Simulation summary

## reaction Co(Me-amd)2(g) + 7 CH3CH(CH3)OH(g) → Co(s) + 7 CH3C(CH3)O(g) + 2 N2(g) + 8 CH4(g), Me-amd: N,N'-dimethylacetamidinate
RPBE//rev-vdW-DF2 results
remark: this method missed its lab check, putting depositions too far uphill
reaction energy from total electronic energies: -4.90 eV
Gibbs free energy of reaction at 200 °C and 1 bar partial pressure of each gas: -12.38 eV
Gibbs free energy of reaction at 300 °C and 1 bar partial pressure of each gas: -13.72 eV
Gibbs free energy of reaction at 400 °C and 1 bar partial pressure of each gas: -15.04 eV

## the reaction 1/3 [CuI]3(g) + SiH(CH3)3(g) → Cu(s) + SiI(CH3)3(g) + 1/2 H2(g)
RPBE//rev-vdW-DF2 results
remark: this method missed its lab check, putting depositions too far uphill
reaction energy from total electronic energies: -0.42 eV
Gibbs free energy of reaction at 200 °C and 1 bar partial pressure of each gas: -0.40 eV
Gibbs free energy of reaction at 300 °C and 1 bar partial pressure of each gas: -0.39 eV
Gibbs free energy of reaction at 400 °C and 1 bar partial pressure of each gas: -0.39 eV

## reaction Ni(Me-amd)2(g) + 7 CH3CH2OH(g) → Ni(s) + 7 CH2CHOH(g) + 2 N2(g) + 8 CH4(g), Me-amd: N,N'-dimethylacetamidinate
r2SCAN+rVV10//rev-vdW-DF2 results
remark: this method missed its lab check, putting depositions too far uphill
reaction energy from total electronic energies: 2.32 eV
Gibbs free energy of reaction at 200 °C and 1 bar partial pressure of each gas: -4.65 eV
Gibbs free energy of reaction at 300 °C and 1 bar partial pressure of each gas: -5.90 eV
Gibbs free energy of reaction at 400 °C and 1 bar partial pressure of each gas: -7.14 eV

## reaction Ru(Me-amd)2(CO)2(g) + 10/3 O3(g) → Ru(s) + 6 CO2(g) + 4 HCN(g) + 7 H2(g), Me-amd: N,N'-dimethylacetamidinate
r2SCAN+rVV10//rev-vdW-DF2 results
remark: this method missed its lab check, putting depositions too far uphill
reaction energy from total electronic energies: -17.49 eV
Gibbs free energy of reaction at 200 °C and 1 bar partial pressure of each gas: -26.98 eV
Gibbs free energy of reaction at 300 °C and 1 bar partial pressure of each gas: -28.63 eV
Gibbs free energy of reaction at 400 °C and 1 bar partial pressure of each gas: -30.28 eV

## the reaction 3 MoO2Br2(g) + 8 CH3OH(g) → Mo(s) + 2 MoOBr3(g) + 8 HCHO(g) + 4 H2(g) + 4 H2O(g)
optB88-vdW//rev-vdW-DF2 results
remark: this method missed its lab check, putting depositions too far uphill
reaction energy from total electronic energies: 9.77 eV
Gibbs free energy of reaction at 200 °C and 1 bar partial pressure of each gas: 3.74 eV
Gibbs free energy of reaction at 300 °C and 1 bar partial pressure of each gas: 2.79 eV
Gibbs free energy of reaction at 400 °C and 1 bar partial pressure of each gas: 1.82 eV

## the reaction Ti(N(CH3)2)3Cp(g) + 2 SiH4(g) → TiSi2(s) + C2H4(g) + 3 HCN(g) + 6 CH4(g)
rev-vdW-DF2 results
remark: this method missed its lab check, putting depositions too far uphill
reaction energy from total electronic energies: 0.54 eV
Gibbs free energy of reaction at 200 °C and 1 bar partial pressure of each gas: -4.41 eV
Gibbs free energy of reaction at 300 °C and 1 bar partial pressure of each gas: -5.43 eV
Gibbs free energy of reaction at 400 °C and 1 bar partial pressure of each gas: -6.43 eV

## reaction Ir(hfac)(CO)2(g) + 1/2 SiH(CH3)3(g) → Ir(s) + 1/2 Si(CH3)3(OC(CF3)(CHC(CF3)(O)))(g) + 1/2 Hhfac(g) + 2 CO(g), Hhfac: hexafluoroacetylacetone (enol), hfac: hexafluoroacetylacetonate
rev-vdW-DF2 results
remark: this method missed its lab check, putting depositions too far uphill
reaction energy from total electronic energies: 0.82 eV
Gibbs free energy of reaction at 200 °C and 1 bar partial pressure of each gas: -0.38 eV
Gibbs free energy of reaction at 300 °C and 1 bar partial pressure of each gas: -0.61 eV
Gibbs free energy of reaction at 400 °C and 1 bar partial pressure of each gas: -0.84 eV

## the reaction Ni(dmap)2(g) + 9/2 AlH3(N(CH3)3)(g) → NiAl3(s) + 3/2 AlH2(dmap)(g) + 1/2 Hdmap(g) + 9/2 N(CH3)3(g) + 5 H2(g), Hdmap: 1-dimethylamino-2-propanol, dmap: 1-dimethylamino-2-propoxide
optB88-vdW//rev-vdW-DF2 results
remark: this method missed its lab check, putting depositions too far uphill
reaction energy from total electronic energies: -2.84 eV
Gibbs free energy of reaction at 200 °C and 1 bar partial pressure of each gas: -6.78 eV
Gibbs free energy of reaction at 300 °C and 1 bar partial pressure of each gas: -7.54 eV
Gibbs free energy of reaction at 400 °C and 1 bar partial pressure of each gas: -8.31 eV

## the reaction Pt(CH3)2(cod)(g) + 45/2 O3(g) → Pt(s) + 10 CO2(g) + 13/2 H2(g) + 45/2 O2(g) + 5/2 H2O(g), cod: 1,5-cyclooctadiene
RPBE//rev-vdW-DF2 results
remark: this method missed its lab check, putting depositions too far uphill
reaction energy from total electronic energies: -77.48 eV
Gibbs free energy of reaction at 200 °C and 1 bar partial pressure of each gas: -90.14 eV
Gibbs free energy of reaction at 300 °C and 1 bar partial pressure of each gas: -92.61 eV
Gibbs free energy of reaction at 400 °C and 1 bar partial pressure of each gas: -95.05 eV

## reaction WH2Cp2(g) + 4 CH3OH(g) → W(s) + 5 C2H4(g) + 4 HCHO(g)
optB88-vdW//rev-vdW-DF2 results
remark: this method missed its lab check, putting depositions too far uphill
reaction energy from total electronic energies: 3.88 eV
Gibbs free energy of reaction at 200 °C and 1 bar partial pressure of each gas: 0.24 eV
Gibbs free energy of reaction at 300 °C and 1 bar partial pressure of each gas: -0.43 eV
Gibbs free energy of reaction at 400 °C and 1 bar partial pressure of each gas: -1.08 eV

## reaction 2 Ni(PF3)4(g) + 27 AlH3(N(CH3)3)(g) → Ni2Al3(s) + 24 AlF(g) + 27 N(CH3)3(g) + 57/2 H2(g) + 8 PH3(g)
optB88-vdW//rev-vdW-DF2 results
remark: this method missed its lab check, putting depositions too far uphill
reaction energy from total electronic energies: 15.28 eV
Gibbs free energy of reaction at 200 °C and 1 bar partial pressure of each gas: -25.93 eV
Gibbs free energy of reaction at 300 °C and 1 bar partial pressure of each gas: -33.94 eV
Gibbs free energy of reaction at 400 °C and 1 bar partial pressure of each gas: -41.92 eV

## reaction Ru(acac)3(g) + 3 Al(C2H5)3(g) → RuAl(s) + 2 Al(C2H5)2(acac)(g) + 3/4 CHCCCH(g) + 5 C2H4(g) + 2 CO(g) + 21/4 H2(g), acac: acetylacetonate
optB88-vdW//rev-vdW-DF2 results
remark: this method missed its lab check, putting depositions too far uphill
reaction energy from total electronic energies: 4.75 eV
Gibbs free energy of reaction at 200 °C and 1 bar partial pressure of each gas: -3.77 eV
Gibbs free energy of reaction at 300 °C and 1 bar partial pressure of each gas: -5.24 eV
Gibbs free energy of reaction at 400 °C and 1 bar partial pressure of each gas: -6.71 eV